Within transition-state theory on ωB97M-V//r²SCAN+rVV10, the reaction SiMe3Cl → SiMe3* + Cl* (SiMe3Cl = chlorotrimethylsilane) on amorphous Al2O3 with 7.2×10¹⁴ OH/cm² (1.11 nm² cell, gas at 10 Pa) (remark: r2SCAN+rVV10 missed its lab check on sticking probabilities; one patch of a glass that a learned potential made; the slab has a lower form; with estimated vibrations) is found to have a log10 of the rate constant of the reaction from the adsorbed state in s⁻¹ (250 °C) of 0.0.